Compound; Symmetry; System; Theory; Remark; Result; experimental value
open-framework Si (Si24); Cmcm; -3.6% uniaxial strain along [010]; PBEsol; doubtful: the gap is so narrow that the bands may be inverted; electron effective mass 0.33 m_e; unstrained Si (phase not stated): electron mass 0.19 m_e (lowest value of the anisotropic mass)
PdIn; P-6m2; -; r²SCAN; -; "density of states within about 0.2 eV of the Fermi level 0.424 states/eV per atom; mean Fermi velocity 7.851 10⁵ m/s"; -
Na3AsP2H18; P-3m1; biaxially strained by -1.5% in the (10-10) plane; PBE; -; "lattice constant c 5.998 Å; density 1.695 g/cm³; mean distance to the nearest neighbour 1.655 Å; shortest distance from As to its first shell of neighbours 1.633 Å; longest distance from As to its first shell of neighbours 1.634 Å"; -
PrMn2Fe2Sn2; Pnnm; -; PBE; -; "lattice constant a 7.152 Å; lattice constant b 8.453 Å; lattice constant c 4.294 Å"; -
hafnium mononitride; P6_3/mmc; +2.4% uniaxial deformation along [0001]; PBEsol; -; mean transverse strain -0.477 %; -
ordered Zn0.75Hg0.25S0.5Se0.5; Cm; -; GLLB-SC; -; electron effective mass 0.12 m_e; -
InGa2SbAs2; P3m1; -; PBE; -; volume 27.8 Å³/atom; -
Mg2Ge2N3Cl3; R3; +2.4% biaxial strain in the (10-10) plane; PBEsol; -; volume 15.7 Å³/atom; -
Pt3CoGeSi3; Pm; biaxially strained by -1.5% in the (001) plane; r²SCAN; -; "density of states within about 0.2 eV of the Fermi level 0.273 states/eV per atom; energy relative to the unstrained cell 6.803 meV/atom; mean in-plane stress, positive in tension -5.006 GPa"; -
Cs2ZnSeSO6; R-3m; -; PBEsol; -; volume 16.8 Å³/atom; -
Pt4GeSi3; Pmc21; -1% uniaxial strain along [010]; r²SCAN; -; volume 15.4 Å³/atom; -
ordered Zn0.8Hg0.2Te; Imm2; -; PBE+D3; -; formation energy -0.34 eV/atom; -
ordered Sn0.25Si0.75O2; Immm; -; SevenNet-0 (machine-learned potential); -; "highest zone-centre vibration of the computed cell 916.9 cm⁻¹; energy relative to the Cmmm order 9.687 meV/atom"; -
rubidium hexafluoroarsenate; R-3; -; r²SCAN+D4; -; "lowest optical phonon at the zone centre (negative if imaginary) 74.27 cm⁻¹; mean electronic relative permittivity 1.990; long-wavelength refractive index (mean over directions) 1.411; birefringence (extraordinary less ordinary index) 0.011"; -
ordered Ge0.2Si0.8C; R3m; -; SevenNet-l3i5 (machine-learned potential); -; formation energy -0.12 eV/atom; -
TaSSe; P-6m2; -; optB88-vdW; -; density of states within about 0.2 eV of the Fermi level 0.805 states/eV per atom; -
RuWCN; Pmm2; at the lattice parameters of TaWCN; PBE; -; "mean distance to the nearest neighbour 2.179 Å; mean distance from the Ru site to its 6 nearest neighbours 2.253 Å"; -
Fe6GaAs; P-6m2; AFM, alternating (0001) planes; PBE; -; magnetic moment 0.01 μB/atom; -
MgInAlO4; R3m; -; r²SCAN; -; lowest optical phonon at the zone centre (negative if imaginary) 124.0 cm⁻¹; -
ordered Ge0.5Si2.5N4; Pm; +1.5% uniaxial deformation along [010]; PBE; -; "longest distance from N to its first shell of neighbours 1.848 Å; mean transverse strain -0.274 %"; -
AuBiS2; Amm2; -; PET-OMat-S (machine-learned potential); -; formation energy -0.04 eV/atom; -
bismuth niobate; Cmmm; -; PBEsol; -; hole mass (harmonic mean over directions) 0.356 m_e; -
Nb2Si4C3Ge3; P3m1; -; PET-OMAD-S (machine-learned potential); -; "shear modulus (Hill average) 37.78 GPa; Young's modulus (Hill average) 102.1 GPa; elastic constant C11 173.6 GPa; elastic constant C12 111.4 GPa; elastic constant C13 60.73 GPa; elastic constant C33 213.6 GPa"; -
HfZr3Nb2N6; P3m1; -; PET-OMat-S (machine-learned potential); -; lowest optical phonon at the zone centre (negative if imaginary) 78.21 cm⁻¹; -